HSE06 run on MgY4Zn2Al (R-3m) finished: computed bandgap energy = 0.00 eV